DFT results

Formula, Space group, Method, Formation energy [eV per atom]
orthorhombic CsAuZnTe2, "Cmme, No. 67", PBEsol, -0.54